r²SCAN + SOC predicts that IMg3O6 (R-3) has a r2SCAN gap with the coupling of 1.59 eV.
r²SCAN + SOC gives B2BaO7Sb2 (R32) a r2SCAN gap with the coupling of 2.95 eV.
r²SCAN + SOC gives FNSi2Sr6 (Fm-3m) a r2SCAN gap with the coupling of 0.19 eV.
r²SCAN + SOC predicts that La6S12U (R-3) has a r2SCAN gap with the coupling of 0.78 eV.
r²SCAN + SOC predicts that CsP2ScSe7 (C2) has a r2SCAN gap with the coupling of 1.56 eV.
r²SCAN + SOC predicts that B2Ge2O8Sr (Pnma) has a r2SCAN gap with the coupling of 4.69 eV.
r²SCAN + SOC predicts that BiI6Sb (C2) has a r2SCAN gap with the coupling of 1.51 eV.
r²SCAN + SOC gives K2SrCeTe4 (P2/m) a r2SCAN gap with the coupling of 0.39 eV.
r²SCAN + SOC predicts that H2O6P2Zr (P-3m1) has a r2SCAN gap with the coupling of 4.86 eV.
r²SCAN + SOC gives Cl4GaLi (P2_1/c) a r2SCAN gap with the coupling of 5.17 eV.
r²SCAN + SOC predicts that Ag2ZnSiTe4 (I-42m) has a r2SCAN gap with the coupling of 0.32 eV.
r²SCAN + SOC predicts that In2(SO4)3·5H2O (P-1) has a r2SCAN gap with the coupling of 5.10 eV.